Simulation summary

## epsilon-Tm2S3, electrons as charge carriers
r2SCAN + SOC results
Seebeck coefficient at 300 K (doping 1e+18 per cm³): -682 μV/K
Seebeck coefficient at 300 K (doping 1e+19 per cm³): -484 μV/K
Seebeck coefficient at 300 K (doping 1e+20 per cm³): -288 μV/K
Seebeck coefficient at 300 K (doping 1e+21 per cm³): -107 μV/K

## C16H16CdN6O8 (P-1), hole-type charge carriers
r2SCAN + SOC results
remark: The holes are so heavy that they may hop rather than move in bands, which the calculation assumes
Seebeck coefficient at 300 K (doping 1e+18 per cm³): 706 μV/K
Seebeck coefficient at 300 K (doping 1e+19 per cm³): 508 μV/K
Seebeck coefficient at 300 K (doping 1e+20 per cm³): 310 μV/K
Seebeck coefficient at 300 K (doping 1e+21 per cm³): 118 μV/K